Calculated properties

* CsLaTe2 [R-3m, rhombohedral]: hybrid DFT (HSE06) lattice parameter along the a axis 4.757 angstrom, c lattice constant 26.71 angstrom, ρ 5.016 g cm⁻³, avg. NN distance rNN 3.405 angstrom, smallest interatomic separation 3.256 angstrom